Calculated properties

With DFT (r2SCAN), we obtain for Ba6Ca5Au4Si2 (Amm2) (no spin) a density of 5.27 g/cm³, a crystal binding energy relative to isolated atoms of 3.20 eV/atom and a density of states at the Fermi energy of 0.399 per eV per atom. With r2SCAN+rVV10, we obtain for In4SnBi2Te (Cm) a density of 8.03 g/cm³, an E_compound − E_competing phases of 62 meV atom⁻¹, a crystal binding energy relative to isolated atoms of 2.77 eV/atom and a density of states at the Fermi energy of 0.40 per eV per atom. Calculations on Co2TaAl (P63/mmc) with DFT (r2SCAN) yield a density of 10.01 g/cm³, an E_compound − E_competing phases of 183 meV atom⁻¹, a crystal binding energy relative to isolated atoms of 5.57 eV/atom and a density of states at the Fermi energy of 0.11 per eV per atom. Calculations on Ni4GeSi3 (P21/m) with DFT (r2SCAN) yield a density of 6.64 g/cm³, an E_compound − E_competing phases of 23 meV atom⁻¹, a crystal binding energy relative to isolated atoms of 4.97 eV/atom and a density of states at the Fermi energy of 0.26 per eV per atom. With r2SCAN+rVV10, we obtain for CsNi3In4 (R-3m) a density of 6.91 g/cm³, an E_compound − E_competing phases of 28 meV atom⁻¹, a crystal binding energy relative to isolated atoms of 3.47 eV/atom and a density of states at the Fermi energy of 0.68 per eV per atom. With DFT (r2SCAN), we obtain for Ti2Hg2N (R-3m) a density of 10.48 g/cm³, an E_compound − E_competing phases of 21 meV atom⁻¹, a crystal binding energy relative to isolated atoms of 3.91 eV/atom and a density of states at the Fermi energy of 0.50 per eV per atom. Calculations on V2Re (P-3m1) with DFT (r2SCAN) yield a density of 11.78 g/cm³, an E_compound − E_competing phases of 9 meV atom⁻¹, a crystal binding energy relative to isolated atoms of 6.01 eV/atom and a density of states at the Fermi energy of 0.50 per eV per atom. Calculations on Mn3FeSb4 (P-3m1) with DFT (r2SCAN) yield a density of 6.97 g/cm³, an E_compound − E_competing phases of 41 meV atom⁻¹, a crystal binding energy relative to isolated atoms of 3.20 eV/atom and a density of states at the Fermi energy of 0.67 per eV per atom. Calculations on Li11Ti24N36 (P2/m) with DFT (r2SCAN) yield a density of 4.14 g/cm³, an E_compound − E_competing phases of 52 meV atom⁻¹, a crystal binding energy relative to isolated atoms of 5.82 eV/atom and a density of states at the Fermi energy of 0.09 per eV per atom. With r2SCAN+U+rVV10, we obtain for CaC2-type barium peroxide a density of 5.74 g/cm³. When BaO2 (I4/mmm) is measured, the density is 5.43 g/cm³ (tetragonal). Calculations on LiSr2IrO6 (Cmc21) with DFT (r2SCAN) yield a density of 6.40 g/cm³, an E_compound − E_competing phases of 29 meV atom⁻¹ and a crystal binding energy relative to isolated atoms of 4.92 eV/atom. With DFT (r2SCAN), we obtain for Cs2SnTe3 (C2/m) a density of 4.29 g/cm³, an E_compound − E_competing phases of -6 meV atom⁻¹ and a crystal binding energy relative to isolated atoms of 2.79 eV/atom. Calculations on BiAlSn6O16 (C2/m) with DFT (r2SCAN) yield a density of 7.01 g/cm³, an E_compound − E_competing phases of 34 meV atom⁻¹ and a crystal binding energy relative to isolated atoms of 4.81 eV/atom. With r2SCAN+rVV10, we obtain for LiMgPtGa (P63mc) a density of 7.47 g/cm³, an E_compound − E_competing phases of 50 meV atom⁻¹, a crystal binding energy relative to isolated atoms of 3.80 eV/atom and a density of states at the Fermi energy of 0.44 per eV per atom. With DFT (PBEsol), we obtain for Ti3CuAu2 (Pmma) a density of 10.81 g/cm³, an E_compound − E_competing phases of 55 meV atom⁻¹ and a density of states at the Fermi energy of 0.82 per eV per atom. Calculations on BeCN2 (P21/c) with DFT (r2SCAN) yield a density of 2.70 g/cm³, an E_compound − E_competing phases of -80 meV atom⁻¹ and a crystal binding energy relative to isolated atoms of 5.84 eV/atom. Calculations on KZnF3 (P63/mmc) with DFT (r2SCAN) yield a density of 3.90 g/cm³, an E_compound − E_competing phases of 21 meV atom⁻¹ and a crystal binding energy relative to isolated atoms of 3.81 eV/atom. Experiment gives KZnF3 (cubic perovskite, Pm-3m) a density of 4.024 g/cm³ (295 K, X-ray density). Calculations on Ca3Pt2 (P4/mbm) with DFT (PBEsol) yield a density of 7.16 g/cm³, an E_compound − E_competing phases of 32 meV atom⁻¹ and a density of states at the Fermi energy of 0.21 per eV per atom. With r2SCAN+rVV10, we obtain for GeSbSe2Br (R-3m) a density of 5.37 g/cm³, an E_compound − E_competing phases of 65 meV atom⁻¹ and a crystal binding energy relative to isolated atoms of 3.08 eV/atom. Calculations on CuAl2PN4 (I-42m) with DFT (r2SCAN) yield a density of 4.26 g/cm³, an E_compound − E_competing phases of -46 meV atom⁻¹ and a crystal binding energy relative to isolated atoms of 5.21 eV/atom. Calculations on Ti17S20 (R3m) with DFT (r2SCAN) yield a density of 4.08 g/cm³, an E_compound − E_competing phases of 45 meV atom⁻¹, a crystal binding energy relative to isolated atoms of 5.36 eV/atom and a density of states at the Fermi energy of 0.42 per eV per atom. Calculations on TiTa4C5 (R-3m) with DFT (r2SCAN) yield a density of 12.64 g/cm³, an E_compound − E_competing phases of 21 meV atom⁻¹, a crystal binding energy relative to isolated atoms of 8.23 eV/atom and a density of states at the Fermi energy of 0.28 per eV per atom. Calculations on ScNiAl (P-62m) with DFT (r2SCAN) yield a density of 4.60 g/cm³, an E_compound − E_competing phases of 10 meV atom⁻¹, a crystal binding energy relative to isolated atoms of 4.73 eV/atom and a density of states at the Fermi energy of 0.78 per eV per atom. With r2SCAN+U, we obtain for Mn5Ti(PO4)6 (P1) a density of 3.38 g/cm³ and an E_compound − E_competing phases of 37 meV atom⁻¹. With r2SCAN+U, we obtain for Cu3NbO4 (I23) a density of 5.40 g/cm³ and an E_compound − E_competing phases of 98 meV atom⁻¹. With DFT (PBEsol), we obtain for LaZr4C2N3 (R-3m) a density of 7.21 g/cm³, an E_compound − E_competing phases of 17 meV atom⁻¹ and a density of states at the Fermi energy of 0.23 per eV per atom. Calculations on Ti4MoN4 (I4/m) with DFT (r2SCAN) yield a density of 6.10 g/cm³, an E_compound − E_competing phases of 98 meV atom⁻¹, a crystal binding energy relative to isolated atoms of 6.46 eV/atom and a density of states at the Fermi energy of 0.29 per eV per atom. Calculations on Rb3TlCu2Nb2O2Te6 (P21) with DFT (r2SCAN) yield a density of 4.88 g/cm³, an E_compound − E_competing phases of 52 meV atom⁻¹ and a crystal binding energy relative to isolated atoms of 3.83 eV/atom. Calculations on Tl15Sr16AuBr32Cl16 (Cm) with r2SCAN+rVV10 yield a density of 4.86 g/cm³, an E_compound − E_competing phases of 64 meV atom⁻¹ and a crystal binding energy relative to isolated atoms of 3.66 eV/atom. Calculations on LaIrO5 (P-1) with DFT (r2SCAN) yield a density of 6.62 g/cm³, an E_compound − E_competing phases of 147 meV atom⁻¹, a crystal binding energy relative to isolated atoms of 5.26 eV/atom and a density of states at the Fermi energy of 0.15 per eV per atom. Calculations on K2Ir8BeAl5Ge2 (I4/mmm) with DFT (r2SCAN) yield a density of 10.19 g/cm³, an E_compound − E_competing phases of 70 meV atom⁻¹, a crystal binding energy relative to isolated atoms of 5.62 eV/atom and a density of states at the Fermi energy of 0.40 per eV per atom. Calculations on Sc5Ta2N8 (Immm) with DFT (r2SCAN) yield a density of 6.60 g/cm³, an E_compound − E_competing phases of 55 meV atom⁻¹, a crystal binding energy relative to isolated atoms of 6.81 eV/atom and a density of states at the Fermi energy of 0.12 per eV per atom.